Formula; Case; Functional; Remark; Result
(10-10) surface of ruthenium carrying 9.8 O per nm² on the terrace; etch step *RuO + *O → RuO2(g) (the Ru is an adatom, and takes O from the terrace), 0.92 nm^2 surface supercell; rev-vdW-DF2//r2SCAN+rVV10; "not checked against measurements; a structure isn't fully relaxed; its electronic state is in doubt; r2SCAN+rVV10's magnetism here may be an artefact; the open-shell product is less sure"; "desorption energy (E_des) of the gas-phase product 2.66 eV; desorption energy of the gaseous product relative to its most stable adsorbed state found 4.06 eV"
Si0.5Ge0.5(100)-(2×1), with one Cl on each dimer atom; "etch step (*Si)SiCl3 + *Ge-Cl → *Si-*Ge + SiCl4(g), where the two that stay were already bonded before the step (SiCl4 leaving, with a neighbour's Cl; once the site has reacted with 2 Cl2), at the Si that starts bonded to Cl at 2.05, Cl at 2.05, Cl at 2.06 and Si at 2.46 Å, whose 2.46 Å bond breaks, 1.22 nm² cell"; HSE06-D3(BJ)//r2SCAN+rVV10; "r2SCAN+rVV10 missed its lab check on desorption; includes a rearrangement after desorption; includes the strain of a crowded layer; may include the relief of strain in an etched pit; one random arrangement of the alloy"; desorption energy of the gas-phase product -0.09 eV
Si(111) terminated with one F per outermost Si atom; "etch step (*Si)SiF3 + Br(g) → *Si• + SiBrF3(g) (Br• breaking the last Si-Si back bond; once the site has reacted with 2 F2), 1.15 nm^2 surface supercell"; HSE06-D3(BJ)//r2SCAN+rVV10; "not checked against measurements; an adsorbed atom starts beneath the surface"; desorption energy (E_des) of the gas-phase product 0.40 eV
(01-12) InF3 surface; ligand transfer F* + Si(CH3)3(NMe2) → NMe2* + SiF(CH3)3, which hands NMe2 to a top In atom (originally bonded to 6 F), 1.17 nm^2 surface supercell; RPBE//r2SCAN+rVV10; "not checked against measurements; includes a rearrangement after desorption"; desorption energy (E_des) of the gas-phase product -0.69 eV
amorphous Si3N4 with 4.3 NH2 and 4.3 NH per nm²; etch step (*N)3Si(NH2) + HF(g) + NH3(g) → (*N)2SiF(NH2) + *NH + NH3(g) (HF breaking the Si-N back bond, with NH3 as the proton's relay), at the Si that starts bonded to N at 1.73, N at 1.73, N at 1.79 and N at 1.79 Å, whose 1.79 Å bond breaks, 1.16 nm² cell; RPBE//r2SCAN+rVV10; "not checked against measurements; a better way to the gas may need less; its edge-sharing tetrahedra may be unusually reactive; one patch of a glass that a learned potential made; one site of one small amorphous model; other bonds change too; the product has a lower form; the surface is metastable, as it has a lower form"; desorption energy of the gas-phase product -0.06 eV